Simulation summary

AuCuSn$_{2}$ [No. 44], (010)-oriented surface, slab thickness = 16.0 Å by MACE-MPA-0 (machine-learned potential) => surface energy per unit area 0.76 J/m2
LiGaSSe [Pmn21], (100) surface, 7.8 Å film by PBEsol => surface energy per unit area 0.32 J/m2
rock-salt strontium monoselenide, (110)-oriented surface, slab thickness = 6.6 Å by r2SCAN => surface energy per unit area 0.87 J/m2
CdZn$_{4}$Se$_{5}$ [No. 160], (11$\bar{2}$0)-oriented surface, slab thickness = 6.2 Å by rev-vdW-DF2 (remark: doubtful: it includes the strain energy of another functional's geometry) => surface energy per unit area 0.46 J/m2
TiTaNbC$_{3}$ [No. 156], (11$\bar{2}$0)-oriented surface, slab thickness = 7.7 Å by LDA => surface energy per unit area 3.89 J/m2
BaSrZrTiO6 [I-4], (100) surface, 5.7 Å film by rigid-ion Morse (force field) (remark: doubtful) => surface energy per unit area 1.58 J/m2
NiCu$_{2}$ [No. 225], (111)-oriented surface, slab thickness = 12.7 Å by PBEsol (remark: doubtful: it includes the strain energy of another functional's geometry) => surface energy per unit area 1.20 J/m2
gallium(III) antimonide, (110)-oriented surface, slab thickness = 17.1 Å by WC (remark: doubtful: it includes the strain energy of another functional's geometry) => surface energy per unit area 0.56 J/m2
MgCdZn2O4 [Amm2], (010) surface, 11.8 Å film by r2SCAN => surface energy per unit area 2.58 J/m2
zinc germanium dinitride [No. 14], (010)-oriented surface, slab thickness = 12.7 Å by PBEsol => surface energy per unit area 1.44 J/m2
Sc3InAlN5 [I4mm], (110) surface, 8.9 Å film by LDA (remark: doubtful: it includes the strain energy of another functional's geometry) => surface energy per unit area 1.21 J/m2
Ga$_{2}$AlAs$_{3}$ [No. 156], (11$\bar{2}$0)-oriented surface, slab thickness = 8.1 Å by PBE => surface energy per unit area 0.60 J/m2
PtPdSi$_{2}$ [No. 26], (010)-oriented surface, slab thickness = 18.2 Å by PBEsol (remark: doubtful: it includes the strain energy of another functional's geometry) => surface energy per unit area 2.35 J/m2
Ti2HfCN2 [I4/mmm], (110) surface, 4.4 Å film by MACE-MPA-0 (machine-learned potential) => surface energy per unit area 1.71 J/m2
LiFe6Ge4 [R-3m], (0001) surface, 12.8 Å film by PBEsol => surface energy per unit area 1.75 J/m2
B11 ZrAg [P4/nmm], (001) surface, 13.1 Å film by MEAM (force field) => surface energy per unit area 2.54 J/m2
rock-salt TaC [Fm-3m], (001) surface, 9.0 Å film by optB88-vdW => surface energy per unit area 1.95 J/m2 [experiment: TaC (phase not stated): mean surface energy = 1.29 J/m² (1373 K)]
orthorhombic platinum monosilicide, (100)-oriented surface, slab thickness = 5.7 Å by PBE => surface energy per unit area 1.44 J/m2
LaBi$_{2}$ [No. 64], (110)-oriented surface, slab thickness = 4.6 Å by PBEsol => surface energy per unit area 0.52 J/m2
TiO2(B) [C2/m], (100) surface, 11.7 Å film by SevenNet-l3i5 (machine-learned potential) => surface energy per unit area 0.69 J/m2 [experiment: TiO2 (rutile, P42/mnm): mean surface energy = 2.2 J/m² (anhydrous surface)]
NaCr$_{2}$S$_{4}$ [No. 10], (110)-oriented surface, slab thickness = 6.0 Å by PBE => surface energy per unit area 0.40 J/m2
TaMoC$_{2}$ [No. 187], (11$\bar{2}$0)-oriented surface, slab thickness = 8.9 Å by PBEsol => surface energy per unit area 3.30 J/m2
Pt3NiAl6 [P3m1], (11-20) surface, 4.2 Å film by PBE (remark: doubtful: it includes the strain energy of another functional's geometry) => surface energy per unit area 1.50 J/m2
wurtzite mercury(II) sulfide, (10$\bar{1}$0)-oriented surface, slab thickness = 3.7 Å by PBE => surface energy per unit area 0.09 J/m2
α-quartz silicon(IV) oxide, (0001)-oriented surface, slab thickness = 12.7 Å by PET-OMat-S (machine-learned potential) => surface energy per unit area 2.23 J/m2 [experiment: SiO2 (quartz, P3121): mean surface energy = 0.78 J/m² (powder)]
MnNiTe$_{2}$ [No. 166], (11$\bar{2}$0)-oriented surface, slab thickness = 7.6 Å by SevenNet-l3i5 (machine-learned potential) => surface energy per unit area 0.52 J/m2
YAgF$_{4}$ [No. 166], (11$\bar{2}$0)-oriented surface, slab thickness = 6.0 Å by PBE => surface energy per unit area 0.32 J/m2
TaSiC$_{2}$ [No. 186], (11$\bar{2}$0)-oriented surface, slab thickness = 4.8 Å by SevenNet-l3i5 (machine-learned potential) => surface energy per unit area 1.75 J/m2
LiBiO3 [R-3c], (11-20) surface, 8.1 Å film by SevenNet-0 (machine-learned potential) => surface energy per unit area 0.94 J/m2
hcp cobalt metal, (10$\bar{1}$0)-oriented surface, slab thickness = 12.8 Å by PBEsol => surface energy per unit area 2.69 J/m2 [experiment: Co (β (HCP), P63/mmc): mean surface energy = 2.1 J/m²]
WMoN [I-4m2], (100) surface, 6.3 Å film by PBEsol => surface energy per unit area 2.31 J/m2
rock-salt zirconium(III) nitride, (001)-oriented surface, slab thickness = 9.2 Å by PBE => surface energy per unit area 1.42 J/m2